{"compound": "hydroxylated α-cristobalite SiO2(101) (single silanols, 4.9 OH/nm²)", "system": "N atom (in C6H17N3Sn; bonded to 2 C and Sn; accepting an H bond from O; one of 3 alike) of the adsorbed product of the step O-Sn(NMe2)3* + H → O-Sn(NMe2)2(NMeCH2)* + H2 (earlier: Sn(NMe2)4 binds at O-H and loses NMe2 as HNMe2), θ = 0.61 nm⁻²", "method": "HSE06 ΔSCF on r2SCAN+rVV10 geometries", "remark": "not checked against measurements; the product may have lower forms; less sure, as electrons probably drifted into a level that the hole pulls down", "N 1s core-level shift relative to N bonded to 2 C and Sn in gas-phase Sn(NMe2)4 [eV]": 1.07}